Computed values

(AsCl4)(BCl4) (space group P-42m) by r²SCAN+D4 -> ΔE_f -0.84 eV per atom
yttrium palladium sulfide (YPd3S4) (space group Pm-3n), no spin by r²SCAN -> ΔE_f -1.05 eV per atom
lead bismuth titanium oxide (PbBi2TiO6) (space group Cmc21) by r²SCAN -> magnetization M 0.00 μB/atom
CuB6S3 (space group F4132) by r²SCANh -> calculated direct band gap 1.94 eV, ρ 2.84 g/cm^3, energy relative to the most stable decomposition products 28 meV/atom
tantalum cobalt phosphide (TaCoP) (space group Pnma) by r²SCAN -> compression modulus 265 GPa
silver sesquioxide (Ag2O3) (space group Fdd2) by r²SCAN -> rigidity modulus 39 GPa, modulus of elasticity 102 GPa
thallium hafnium sulfide (Tl2HfS3) (space group C2/m) by r²SCAN -> compression modulus 36 GPa
antimony sesquioxide (Sb2O3) (space group C2/m) by r²SCAN+rVV10 -> ρ 5.59 g/cm^3, energy relative to the most stable decomposition products 36 meV/atom, cohesion energy 4.24 eV per atom; vs experiment: Sb2O3 (phase not stated): cohesive energy = 4.14 eV per atom (heats of formation); Sb2O3 (valentinite, Pccn): density = 5.829 g/cm³ (298 K, X-ray cell volume)
barium tantalum sulfide (BaTaS3) (space group P63/mmc) by HSEsol -> ΔE_f -1.71 eV per atom
Tm3SiN (space group Cmcm) by r²SCAN (remark: 4f moments left out) -> maximum local moment m_max 0.05 μ_B, magnetization 0.02 T, modulus of the electron spin polarization P(E_F) 9 %
potassium lithium manganese oxide (KLiMn2O5) (space group P1) by GGA-PBEsol -> average volume per atom 12.2 Å³ per atom
titanium vanadium molybdenum oxide (TiVMo2O6) (space group R3) by r²SCAN -> average volume per atom 10.8 Å³ per atom